Computed values

- the reaction Rh(CH2CHCHCH2)(Cp)* → Rh(CH2CHCCH2)(Cp)* + H* on Rh(111) precovered with 10.2 O per nm², 1.57 nm² cell: rev-vdW-DF2 (remark: this method missed its lab check on clean surfaces' barriers; an adsorbate's ring lies on the surface, and has nearly left its metal) activation barrier from the adsorbed reactant 1.20 eV
- the reaction Mo(N(CH3)2)4* → Mo(N(CH3)2)3* + N(CH3)2* on Mo(321) precovered with 7.2 C per nm², 1.67 nm² cell: rev-vdW-DF2 (remark: this method missed its lab check on clean surfaces' barriers; the surface itself rearranges; an adsorbed state may be short-lived) activation barrier from the adsorbed reactant 0.14 eV
- *COOH → *COH + *O over Ir(100): RPBE//rev-vdW-DF2 activation barrier from the adsorbed reactant 1.00 eV
- CH₂C(CH)CH₂(ads) → CH₂CCH(ads) + CH₂(ads) on Ni₂Al₃(10-11) with Al termination: RPBE//rev-vdW-DF2 activation barrier from the adsorbed reactant 1.72 eV